gas-phase reaction MoCl5 → MoCl4 + Cl
functional: a collision-limit estimate on ωB97M-V//PBE0-D3(BJ) with Lindemann falloff
remark: not checked against measurements
log10 of the upper limit to the rate constant in s⁻¹ at 300 °C in 100 Pa of N₂: 0.4

the gas-phase reaction SiHCl3 → SiCl3 + H
functional: a collision-limit estimate on ωB97M(2)//PBE0-D3(BJ) with Lindemann falloff
remark: not checked against measurements
log10 of the upper limit to the rate constant in s⁻¹ at 300 °C in 100 Pa of N₂: -19.6

gas-phase reaction Co(Me-amd)2 → Co(Me-amd) + Me-amd, Me-amd: N,N'-dimethylacetamidinate
functional: a collision-limit estimate on PBE0-D3(BJ) with Lindemann falloff
remark: not checked against measurements; a ground state's spin is unsure
log10 of the upper limit to the rate constant in s⁻¹ at 300 °C in 100 Pa of N₂: -16.4

gas-phase reaction MoOCl2 → MoCl2 + O
functional: a collision-limit estimate on r2SCAN-D4//PBE0-D3(BJ) with Lindemann falloff
remark: not checked against measurements
log10 of the upper limit to the rate constant in s⁻¹ at 300 °C in 100 Pa of N₂: -45.3

the gas-phase reaction Pt(MeCp)(CH3)3 → Pt(CH3)3 + MeCp
functional: a collision-limit estimate on r2SCAN-D4//PBE0-D3(BJ) with Lindemann falloff
remark: not checked against measurements
log10 of the upper limit to the rate constant in s⁻¹ at 300 °C in 100 Pa of N₂: -3.7

gas-phase reaction PtCl2 → PtCl + Cl
functional: a collision-limit estimate on ωB97M-V//PBE0-D3(BJ) with Lindemann falloff
remark: not checked against measurements; spin-orbit coupling is treated only roughly; the program warned about an electronic state
log10 of the upper limit to the rate constant in s⁻¹ at 300 °C in 100 Pa of N₂: -18.5

gas-phase reaction CH3NHCHCH2 → CH2CHNH + CH3
functional: a collision-limit estimate on ωB97M-V//PBE0-D3(BJ) with Lindemann falloff
remark: not checked against measurements
log10 of the upper limit to the rate constant in s⁻¹ at 300 °C in 100 Pa of N₂: -9.2

gas-phase reaction Al(CH3CH(CH2)CH3)2(CH2CHCH2) → Al(CH3CH(CH2)CH3)(CH2CHCH2)(CH3) + CH3CHCH2
functional: transition-state theory on ωB97M-V//PBE0-D3(BJ) with Lindemann falloff
remark: this method missed its lab check on main-group rates; a bond opens before this saddle, over an unknown barrier
log10 of the upper limit to the rate constant in s⁻¹ at 300 °C in 100 Pa of N₂: -0.8

gas-phase reaction SiCl3CH2CHCH2 → SiCl3CHCHCH2 + H
functional: a collision-limit estimate on CCSD(T)//PBE0-D3(BJ) with Lindemann falloff
remark: not checked against measurements
log10 of the upper limit to the rate constant in s⁻¹ at 300 °C in 100 Pa of N₂: -16.1

gas-phase reaction Al(C2H5)2Cl → Al(C2H5)(CH2)Cl + CH3
functional: a collision-limit estimate on ωB97M(2)//PBE0-D3(BJ) with Lindemann falloff
remark: not checked against measurements
log10 of the upper limit to the rate constant in s⁻¹ at 300 °C in 100 Pa of N₂: -12.8

gas-phase reaction CO2 → CO + O
functional: a collision-limit estimate on r2SCAN-D4//PBE0-D3(BJ) with Lindemann falloff
remark: not checked against measurements; the products need a change of spin
log10 of the upper limit to the rate constant in s⁻¹ at 300 °C in 100 Pa of N₂: -41.0

the gas-phase reaction Al(CH3CH(CH2)CH3)2(Me-amd) → Al(CH3CH(CH2)CH3)(Me-amd) + CH3CH(CH2)CH3, Me-amd: N,N'-dimethylacetamidinate
functional: a collision-limit estimate on ωB97M(2)//PBE0-D3(BJ) with Lindemann falloff
remark: not checked against measurements
log10 of the upper limit to the rate constant in s⁻¹ at 300 °C in 100 Pa of N₂: -10.7

gas-phase reaction Al(N(CH3)2)(C2H5)2 → Al(C2H5)2 + N(CH3)2
functional: a collision-limit estimate on CCSD(T)//PBE0-D3(BJ) with Lindemann falloff
remark: not checked against measurements
log10 of the upper limit to the rate constant in s⁻¹ at 300 °C in 100 Pa of N₂: -16.6

gas-phase reaction BHCl2 → BHCl + Cl
functional: a collision-limit estimate on ωB97M-V//PBE0-D3(BJ) with Lindemann falloff
remark: not checked against measurements
log10 of the upper limit to the rate constant in s⁻¹ at 300 °C in 100 Pa of N₂: -34.1

gas-phase reaction CoCl2 → CoCl + Cl
functional: a collision-limit estimate on ωB97M-V//PBE0-D3(BJ) with Lindemann falloff
remark: not checked against measurements
log10 of the upper limit to the rate constant in s⁻¹ at 300 °C in 100 Pa of N₂: -25.9

gas-phase reaction Ir(MeCp)(chd) → IrH(chd) + cyclo[C(CH2)CHCHCHCH], chd: 1,3-cyclohexadiene
functional: transition-state theory on ωB97M(2)//PBE0-D3(BJ) with Lindemann falloff
remark: the same calculation in ωB97M-V missed its lab check on main-group rates; the saddle lies below the separated products; a bond opens before this saddle, over an unknown barrier
log10 of the upper limit to the rate constant in s⁻¹ at 300 °C in 100 Pa of N₂: -16.9

gas-phase reaction Ti(CH3)Cl3 → Ti(CH3)Cl2 + Cl
functional: a collision-limit estimate on r2SCAN-D4//PBE0-D3(BJ) with Lindemann falloff
remark: not checked against measurements
log10 of the upper limit to the rate constant in s⁻¹ at 300 °C in 100 Pa of N₂: -22.3

gas-phase reaction CH3CH(CH3)NCH2 → CH3CHNCH2 + CH3
functional: a collision-limit estimate on ωB97M-V//PBE0-D3(BJ) with Lindemann falloff
remark: not checked against measurements
log10 of the upper limit to the rate constant in s⁻¹ at 300 °C in 100 Pa of N₂: -9.4

the gas-phase reaction CH3NCO → CH3 + NCO
functional: a collision-limit estimate on r2SCAN-D4//PBE0-D3(BJ) with Lindemann falloff
remark: not checked against measurements
log10 of the upper limit to the rate constant in s⁻¹ at 300 °C in 100 Pa of N₂: -15.8

gas-phase reaction Si(CH3)3(N(C(CH3)(NCH3))(CH3)) → Si(CH3)3(N(C(CH3)(N))(CH3)) + CH3
functional: a collision-limit estimate on CCSD(T)//PBE0-D3(BJ) with Lindemann falloff
remark: not checked against measurements
log10 of the upper limit to the rate constant in s⁻¹ at 300 °C in 100 Pa of N₂: -10.0

gas-phase reaction Mo(CO)6 → Mo(CO)5 + CO
functional: a collision-limit estimate on r2SCAN-D4//PBE0-D3(BJ) with Lindemann falloff
remark: not checked against measurements
log10 of the upper limit to the rate constant in s⁻¹ at 300 °C in 100 Pa of N₂: 3.2

the gas-phase reaction MoOBr → MoBr + O
functional: a collision-limit estimate on PBE0-D3(BJ) with Lindemann falloff
remark: not checked against measurements
log10 of the upper limit to the rate constant in s⁻¹ at 300 °C in 100 Pa of N₂: -41.9

gas-phase reaction cyclo[CH(CH2CH3)CH2CH2CH2CH2] → cyclo[CH(CH2)CH2CH2CH2CH2] + CH3
functional: a collision-limit estimate on r2SCAN-D4//PBE0-D3(BJ) with Lindemann falloff
remark: not checked against measurements
log10 of the upper limit to the rate constant in s⁻¹ at 300 °C in 100 Pa of N₂: -11.3

gas-phase reaction MoI4 → MoI3 + I
functional: a collision-limit estimate on ωB97M-V//PBE0-D3(BJ) with Lindemann falloff
remark: not checked against measurements; unsure, as CCSD(T) disagrees
log10 of the upper limit to the rate constant in s⁻¹ at 300 °C in 100 Pa of N₂: -2.7